Simulation summary

crystal  space group  system  method  result
Pd2Ti3Si3  Cmcm  -  r2SCAN meta-GGA  optical absorption per unit volume of a small spherical particle in water between 400 and 700 nm 15 μm²/μm³; optical absorption per unit volume of a small spherical particle in water between 700 and 1350 nm 4.9 μm²/μm³
AlLi2NaH6  R3  -  r2SCAN shifted to the HSE06 gap  photon energy hν at the 1 per micron onset of direct absorption 5.49 eV; calculated blueshift of the absorption onset from the bandgap 0.76 eV; photon energy hν at the 10 per micron onset of direct absorption 5.69 eV; optical absorption coefficient for vertical transitions at a wavelength of 589 nm 0.00 per μm; ideal solar cell efficiency for a 0.5 μm thick absorber with direct absorption only 0.0 %
Ba2RuO5  P4/mmm  -  r2SCAN meta-GGA  Ba-site V_zz 10.1 ×10²¹ V/m²; EFG asymmetry parameter η at the Ba site 0.29; modulus of the barium nuclear quadrupole coupling e²Qq/h 57.9 MHz; Ba NQR frequency ν_NQR (highest line) 29.3 MHz; Ru-site V_zz -1.16 ×10²¹ V/m²; EFG asymmetry parameter η at the Ru site 0.00
CuCeSe2  P21/c  -  r2SCAN meta-GGA  average partial charge on cerium by Bader partitioning 1.79 e; average partial charge on copper by Bader partitioning 0.34 e; average partial charge on selenium by Bader partitioning -1.07 e
GaPd4La2As3  P-4m2  -  r2SCAN meta-GGA  lightness in the CIE L*a*b* color space 72; a* (CIELAB colour) -3; b* (CIELAB color) 3; C*_ab 4
Rb4PoSe  P4/mmm  -  r2SCAN shifted to the HSE06 gap + SOC  calculated blueshift of the absorption onset from the bandgap 0.27 eV; photon energy hν at the 10 per micron onset of direct absorption 2.99 eV; optical absorption coefficient for vertical transitions at a wavelength of 589 nm 1.3 per μm; ideal solar cell efficiency for a 0.5 μm thick absorber with direct absorption only 21.0 %
Ru5NbY2B2  P4/mbm  -  r2SCAN meta-GGA  lightness in the CIE L*a*b* color space 77; a* (CIELAB colour) -2; b* (CIELAB color) -3; C*_ab 4
LaPd2SiP  I4mm  -  r2SCAN meta-GGA  calculated electronic band gap 0.00 eV
CaLa3Co  C2/m  -  r2SCAN meta-GGA  La–Co nearest-neighbor distance 2.45 Å; Ca–La nearest-neighbor distance 3.87 Å
Cs2AgNp3S8  P1  -  r2SCAN+rVV10  calculated smallest direct band-gap energy E_g,dir 0.51 eV
C26H24Cl2FeN8O10S2  P-1  57Fe Mössbauer spectrum  r2SCAN+rVV10  Fe isomer shift δ (vs. α-Fe) 0.47 mm/s; electric quadrupole splitting at the iron nucleus 1.19 mm/s; Fe-site V_zz 7.02 ×10²¹ V/m²; EFG asymmetry parameter η at the Fe site 0.37
CdPd2PtO6  Cmmm  -  r2SCAN meta-GGA  percentage of solar radiation absorbed by an opaque slab 56 %; light transmittance τ_v of a 10 nm layer 32 %; hyperbolic spectral bandwidth Δ(ħω) 0.00 eV; mean interband ε″ (800–2500 nm) 10